DFT results

According to DFT (r2SCAN), Ca5Zn2Ga [I4/mcm] has an average net Bader charge per Ca atom of 1.26 e, an average net Bader charge per Zn atom of -1.64 e and an average net Bader charge per Ga atom of -2.99 e.
At the DFT (r2SCAN) level, IrPd2Al2 [Cmmm] shows a calculated E_g of 0.00 eV.
According to DFT (r2SCAN), Y2GaAl [P21/m] has a shear modulus of 43.7 GPa, a Young's modulus (Y) of 108 GPa, a negative ratio of transverse to axial strain of 0.24, a crystal density of 4.62 g cm⁻³, a bulk modulus (K) of 68.2 GPa and an elastic anisotropy index Aᵁ of 0.64.
According to r2SCAN+rVV10, Ba6BiSb2At3 [No. 12] has a calculated E_g of 1.14 eV.
At the hybrid DFT (HSE06) level, Rb2Re3Se6 [No. 15] shows a calculated lowest direct bandgap of 1.84 eV, a calculated fundamental gap including spin–orbit effects of 1.78 eV and a calculated direct gap E_g,dir with spin-orbit coupling included of 1.78 eV.
According to DFT (r2SCAN), MgFePt6 [No. 123] has an electronic DOS at the Fermi energy of 0.75 per eV per atom.
At the DFT (r2SCAN) level, ScMoO4Cl [No. 12] shows an electron effective mass along the b axis of 1.0 m_e, an electron effective mass in a direction tilted 2 degrees from the a axis of 1.2 m_e and a m_e* at 2° from the ab-plane normal of 22 m_e.
At the r2SCAN + spin-orbit coupling level, Pd2VAl [No. 123] shows a m_orb(V) for M ∥ c of -0.023 μB and a V orbital magnetic moment (spin quantization axis along a) of -0.014 μB.
At the DFT (r2SCAN) level, MoNi9Ge2 [No. 123] shows a 4d orbital population per Mo atom (occupied states) of 5.4, a mean energy of the filled molybdenum 4d states measured from the Fermi level of -3.89 eV, a 3d orbital population per Ni atom (occupied states) of 8.9, a mean energy of the filled nickel 3d states measured from the Fermi level of -2.39 eV, a 4s orbital population per Ge atom (occupied states) of 1.5 and a mean energy of the filled germanium 4s states measured from the Fermi level of -10.15 eV.
At the DFT (r2SCAN) level, La2SiBC [No. 11] shows a principal EFG component V_zz at the C site of -1.77 ×10²¹ V/m² and an EFG asymmetry parameter η at the C site of 0.74.
According to DFT (r2SCAN), the Mössbauer signal from 189Os nuclei in Pa2Os3Si [No. 166] has an Os isomer shift relative to a ¹⁸⁹Ir source of -0.66 mm/s.
At the hybrid DFT (HSE06) level, Ba6Bi2Te3O18 [Immm] shows a calculated fundamental gap including spin–orbit effects of 2.83 eV.